crystal; space group; case; functional; atomic spin population (Voronoi partitioning) [electrons]
monoclinic hafnium oxide; -; In_Hf-Ta_Hf pair, charge +1, spin 1/2, about C1 symmetry, nucleus: Hf with 7 O at 2.03 to 2.20 Å, 2.14 Å from the atom with the most spin; DD-PBE0 on HSE06 geometries; -0.014
3C-silicon carbide; F-43m, No. 216; Si_C defect, 3C polytype, charge +1, spin 1/2, about Cs symmetry, nucleus: Si with 3 C at 1.86 to 1.88 Å and 1 Si at 2.16 Å, 2.16 Å from the atom with the most spin, mean of 2 alike; PBEsol on HSE06 geometries; 0.016